Simulation summary

ScTi2N3 (space group Immm) by r2SCAN → density ρ 5.05 g/cm3, ΔE vs. competing phases 18 meV/atom, cohesive energy per atom 6.63 eV per atom, electronic DOS g(EF) 0.34 per eV per atom